Computed values

- tetragonal Nb₃Ge₂ in P4/mbm: r2SCAN ħω_p,a 4.1 eV, plasma energy along the c axis 2.6 eV
- WRu3 in P63/mmc: PBEsol + spin-orbit coupling ω_p 5.4 eV, rms Fermi velocity 0.38 ×10⁶ m/s, DOS at E_F summed over both spin channels 1.10 per eV per atom, electron–phonon coupling constant λ 0.71, λ_tr 0.71, phonon energy at which the cumulative transport electron-phonon coupling reaches half its total 20 meV
- tetragonal CrMnIr₂ in P4/mmm: PBEsol majority-spin plasma energy 3.7 eV, N(E_F) for majority spin 0.24 per eV per atom, electron-phonon coupling strength in the majority-spin channel 0.29, spin-resolved λ_tr for the majority channel 0.30, ħω_p (minority spin) 4.2 eV, N(E_F) for minority spin 0.44 per eV per atom
- cubic YMgCu₄ in F4̄3m: r2SCAN ω_p 4.7 eV, rms Fermi velocity 0.57 ×10⁶ m/s, ω_log 16 meV, ħω̄_2 18 meV, λ⟨(ħω)²⟩ 81 meV², phonon energy at which the cumulative electron-phonon coupling λ(ω) reaches half its total 16 meV
- Pd2CuZn3 in P4/mmm: r2SCAN ω_p 7.2 eV, rms Fermi velocity 1.04 ×10⁶ m/s, DOS at E_F summed over both spin channels 0.24 per eV per atom, electron–phonon coupling constant λ 0.25, λ_tr 0.26, phonon energy at which the cumulative transport electron-phonon coupling reaches half its total 12 meV
- trigonal HfZr₂N₃ in P3̄m1: r2SCAN ω_p 8.2 eV, rms Fermi velocity 0.98 ×10⁶ m/s, ω_log 27 meV, ħω̄_2 37 meV, λ⟨(ħω)²⟩ 1200 meV², phonon energy at which the cumulative electron-phonon coupling λ(ω) reaches half its total 23 meV
- BaZnSi in P63/mmc: r2SCAN ħω_p,a 2.4 eV, plasma energy along the c axis 1.3 eV
- C14 CeOs2 in P63/mmc: PBEsol + spin-orbit coupling ω_p 2.6 eV, rms Fermi velocity 0.20 ×10⁶ m/s, DOS at E_F summed over both spin channels 1.17 per eV per atom, electron–phonon coupling constant λ 0.61, λ_tr 0.60, phonon energy at which the cumulative transport electron-phonon coupling reaches half its total 9.9 meV